r²SCAN+rVV10 run on a bilayer of WSSe (Se-W-S from the bottom) on WSSe (S-W-Se from the bottom) sliding from AbA BcB to AbA CaC stacking, under a vertical pressure of 2 GPa, sites lettered from the bottom, anions in capitals (remark: not checked against measurements) finished: energy of a shear domain wall (Frenkel-Kontorova model) = 1.197 eV/nm, energy of a tensile domain wall (Frenkel-Kontorova model) = 1.900 eV/nm, width of a tensile domain wall (Frenkel-Kontorova model) = 5.54 nm